First-principles data

PET-OMAD-S (machine-learned potential) predicts that the (110) surface of zinc-blende BP in F-43m (8.0 Å film) has a surface energy of 2.25 J/m².
r2SCAN meta-GGA predicts that a neutral F interstitial in Ga5AlP3As3 in Pm (24-atom cell) has a calculated widest gap near the Fermi level of 1.537 eV and a calculated gap between filled and empty levels of 0.000 eV.
r2SCAN+rVV10 gives a neutral O interstitial in LaPd2Sb2 in P4/nmm (30-atom cell) a density of states within about 0.4 eV of the Fermi level of 0.401 states/eV per atom.
GGA-PBE gives Ti3Sn3N8 in P-6 a lattice constant a of 8.640 Å and a lattice constant c of 3.376 Å.
GGA-PBEsol gives the (1 0 0) face of orthorhombic NiTiSi₂ in Pmn2₁ (3.8 Å film) a work function of 4.56 eV.
HSEsol gives neutral Baᵢ in trigonal BaI₂ in P31m (27-atom cell) a calculated widest gap near the Fermi level of 3.347 eV and a calculated gap between filled and empty levels of 0.243 eV.
GGA-PBE gives NaMgVO4 in Cmcm a static dielectric constant of 13.5.
DFT-LDA predicts that the (1 1 0) face of tetragonal Ni₂PdCo₂ in I4mm (5.3 Å film) has a density of states within about 0.2 eV of the Fermi level of 1.444 states/eV per atom, a spin polarisation near the Fermi level of -73.23 % and a largest spin moment on one atom of 1.883 μB.
MACE-MPA-0 (machine-learned potential) predicts that monoclinic ordered Ge₀.₅Si₀.₅O₂ in P2₁ has a volume of 16.5 Å³ per atom.
r2SCAN meta-GGA predicts that the (100) surface of Ti2BC in P21/m (8.7 Å film) has a surface energy of 1.75 J/m².
r2SCAN+rVV10 predicts that tetragonal PdPtFe₂ in I4/mmm (remark: doubtful: it includes the strain energy of another functional's geometry) has a formation energy of -0.23 eV per atom.
GGA-PBEsol predicts that the (1 1 0) face of chalcopyrite InCuS₂ (7.9 Å film) (remark: doubtful: it includes the strain energy of another functional's geometry) has a surface energy of 0.49 J/m².
GGA-PBEsol gives Cu4OS in P-43m (remark: doubtful) a static dielectric constant of 10.0.
GGA-PBEsol predicts that the (0 0 1) face of orthorhombic Al₂CuMg in Cmcm (14.1 Å film) has a work function of 4.29 eV.
GGA-PBEsol predicts that cubic AgAuTa₆ in Pm3̄ (remark: doubtful) has a density of states within about 0.4 eV of the Fermi level of 1.090 states/eV per atom.
r2SCAN+rVV10 predicts that a thin film exposing the (0001) face of Pd₂Rh (about 14 Å thick ({111} on the underlying cubic axes)) has a work function of 5.13 eV.
DFT-LDA gives monoclinic GaIn₃Se₃S in Pm a hole mass (harmonic mean over directions) of 0.145 m_e.
r2SCAN+rVV10 gives a two-dimensional structure of hexagonal BN in P6̄m2 (3 layers) a mean distance to the nearest neighbour of 1.444 Å, a height between the outermost atoms of 6.548 Å and a mean spacing of the layers of 3.273 Å.
DFT-LDA predicts that K_Sr in tetragonal TiHfSr₂O₆ in I4/m (1 in 6) (remark: doubtful: it includes the strain energy of another functional's geometry) has a substitution energy of 4.61 eV.
r2SCAN+D3(BJ) gives I substituting for S in HfSSe in P-3m1 (1 in 8) (remark: doubtful: the moment doesn't fit the electron count, so bands are partly filled on this k-mesh) a net spin moment of the cell of 0.558 μB and a largest spin moment on one atom of 0.103 μB.
PBEsol+D3(BJ) predicts that Al2AsP in P-4m2 (remark: doubtful) has a mean electronic relative permittivity of 8.829 and a long-wavelength refractive index (mean over directions) of 2.971.
Measurements on MgO (Fm-3m) find an ionisation energy of 6.7 eV (MIES). HSE06+D3(BJ) gives the (112̄0) face of wurtzite MgO in P6₃mc (9.9 Å film) an ionization energy of 6.79 eV.
PET-OMAD-S (machine-learned potential) gives monoclinic Sn₂Cd₂AsP₃ in C2 a shear modulus (Hill average) of 29.00 GPa, a Young's modulus (Hill average) of 74.96 GPa, a highest zone-centre vibration of the computed cell of 331.2 cm⁻¹, an energy of mixing from CdSnP2 and CdSnAs2 in the I-42d structure of 1.670 meV/atom, a Poisson's ratio (Hill average) of 0.293 and a longitudinal speed of sound in a polycrystal of 4.412 km/s.
r2SCAN meta-GGA gives cubic ordered Si₀.₃₇₅Ge₀.₆₂₅ in P4̄3m a highest zone-centre vibration of the computed cell of 410.8 cm⁻¹.